Computed values

At the r2SCAN+rVV10 level, the 119Sn Mössbauer spectrum of ordered SnTe0.8S0.2 (space group I4/mmm) shows a ⟨δ⟩ relative to CaSnO3 or SnO2 of 3.54 mm/s.
According to r²SCAN, the 119Sn Mössbauer spectrum of Sc3SnS6 (scandium tin sulfide) (space group R-3) has a ⟨δ⟩ relative to CaSnO3 or SnO2 of 2.45 mm/s.
At the r²SCAN level, the 119Sn Mössbauer spectrum of intermetallic BaPdAuSn2 (space group P4/nmm) shows a ⟨δ⟩ relative to CaSnO3 or SnO2 of 2.00 mm/s.
According to r²SCAN, the 119Sn Mössbauer spectrum of intermetallic CaPt2Sn2 (space group P2_1/m) has a ⟨δ⟩ relative to CaSnO3 or SnO2 of 1.67 mm/s.
At the r²SCAN level, the 119Sn Mössbauer spectrum of intermetallic Rh2CuSn2 (space group Pmma) shows a ⟨δ⟩ relative to CaSnO3 or SnO2 of 1.66 mm/s.
At the r2SCAN+rVV10 level, the 119Sn Mössbauer spectrum of Ag3Sn4Te8 (silver tin telluride) (space group C2/m) shows a ⟨δ⟩ relative to CaSnO3 or SnO2 of 2.64 mm/s.
According to r2SCAN+rVV10, the 119Sn Mössbauer spectrum of CuUSn2S5 (space group Cmc21) has a ⟨δ⟩ relative to CaSnO3 or SnO2 of 3.53 mm/s.
At the r2SCAN+rVV10 level, the 119Sn Mössbauer spectrum of SnSeS (space group Pmn2_1) shows a ⟨δ⟩ relative to CaSnO3 or SnO2 of 1.23 mm/s.
At the r²SCAN level, the 119Sn Mössbauer spectrum of intermetallic Y2CuAgSn2 (space group Pm) shows a ⟨δ⟩ relative to CaSnO3 or SnO2 of 1.69 mm/s.
According to r²SCAN, the 119Sn Mössbauer spectrum of intermetallic Ca2In4Sn3 (space group C2/m) has a ⟨δ⟩ relative to CaSnO3 or SnO2 of 2.52 mm/s.
According to r²SCAN, the 119Sn Mössbauer spectrum of Li4Cr3Sn5O16 (lithium chromium tin oxide) (space group Cm) has a ⟨δ⟩ relative to CaSnO3 or SnO2 of 0.53 mm/s.
According to r2SCAN+rVV10, the 119Sn Mössbauer spectrum of MgZnSn2As4 (magnesium zinc tin arsenide) (space group I-4) has a ⟨δ⟩ relative to CaSnO3 or SnO2 of 1.77 mm/s.
According to r²SCAN, the 119Sn Mössbauer spectrum of intermetallic Hf2Ni3Sn2 (space group R3m) has a ⟨δ⟩ relative to CaSnO3 or SnO2 of 1.33 mm/s.
According to r2SCAN+rVV10, the 119Sn Mössbauer spectrum of Sn4AsTe3 (space group P4/mmm) has a ⟨δ⟩ relative to CaSnO3 or SnO2 of 3.19 mm/s.
According to r²SCAN, the 119Sn Mössbauer spectrum of intermetallic Sr2Pd4CuSn3 (space group P-4m2) has a ⟨δ⟩ relative to CaSnO3 or SnO2 of 1.83 mm/s.
According to r2SCAN+rVV10, the 119Sn Mössbauer spectrum of Sn6AsTe3S2 (space group C2/m) has a ⟨δ⟩ relative to CaSnO3 or SnO2 of 3.37 mm/s.
At the r²SCAN level, the 119Sn Mössbauer spectrum of Sn2Si2O7 (space group P-1) shows a ⟨δ⟩ relative to CaSnO3 or SnO2 of 1.94 mm/s.
At the r²SCAN level, the 119Sn Mössbauer spectrum of intermetallic ZrSn3 (space group Cmcm) shows a ⟨δ⟩ relative to CaSnO3 or SnO2 of 2.07 mm/s.
According to r2SCAN+rVV10, the 119Sn Mössbauer spectrum of BaSn3Sb4 (barium tin antimonide) (space group Pnma) has a ⟨δ⟩ relative to CaSnO3 or SnO2 of 2.54 mm/s.
At the r2SCAN+rVV10 level, the 119Sn Mössbauer spectrum of Hg2Sn3S8 (mercury tin sulfide) (space group C2/m) shows a ⟨δ⟩ relative to CaSnO3 or SnO2 of 1.15 mm/s.
At the r²SCAN level, the 119Sn Mössbauer spectrum of intermetallic Ga3Sn5 (space group P4/mmm) shows a ⟨δ⟩ relative to CaSnO3 or SnO2 of 2.78 mm/s.
At the r²SCAN level, the 119Sn Mössbauer spectrum of Sn5W8O22 (tin tungsten oxide) (space group P6_3/m) shows a ⟨δ⟩ relative to CaSnO3 or SnO2 of 3.28 mm/s.
According to r2SCAN+rVV10, the 119Sn Mössbauer spectrum of ordered SnSe0.5S1.5 (space group Pm) has a ⟨δ⟩ relative to CaSnO3 or SnO2 of 1.16 mm/s.
At the r2SCAN+rVV10 level, the 119Sn Mössbauer spectrum of Sn4SeBr6 (space group Cm) shows a ⟨δ⟩ relative to CaSnO3 or SnO2 of 3.86 mm/s.